PET-OMAD-S (machine-learned potential) predicts that monoclinic ordered Y2S0.5Se2.5 in C2/m has a formation energy of -1.88 eV per atom.